Calculated properties

At the DFT-r2SCAN level, Tl_i in amorphous Si3N4 (charge +2, mean over cells' lowest sites) (remark: a learned potential made the glass; charge or spin leaves the guest in some cells; the guest binds to a flaw of the glass in some cells) shows a Bader effective charge of Tl, positive for electron loss of 0.85 e and a total magnetisation of 1 Bohr magnetons. According to DFT-r2SCAN, Tl_i in amorphous Pd78Cu6Si16 (relaxed from the largest voids, mean over sites) (remark: a learned potential made the glass) has an atoms-in-molecules (AIM) charge on Tl in its relaxed site of 0.42 e, a QTAIM atomic volume of Tl at the equilibrium position of 18.1 Å³, a magnetic moment of Tl at rest (not at a saddle point) of 0.0 Bohr magnetons and a minimum interatomic distance to Tl at its resting site of 2.68 angstrom.